Formula	Space group	Case	Theory	Remark	Overall energy of reaction per atom etched [eV]
ZnCl$_2$ (bulk)	Pna21	etch reaction ZnCl2(s) + CH4(g) → ZnCl(CH3)(g) + HCl(g)	rev-vdW-DF2//r2SCAN+rVV10	only r2SCAN+rVV10 has a lab check's verdict	2.56
HfF$_4$(100)	-	reaction Hf* + 4 F* + 3 SiBr4(g) → Hf vacancy + HfFBr3(g) + 3 SiFBr3(g) at a top Hf atom (originally bonded to 6 F), in-plane supercell area: 1.52 nm2	RPBE//r2SCAN+rVV10	r2SCAN+rVV10 missed its lab check on which materials etch	0.12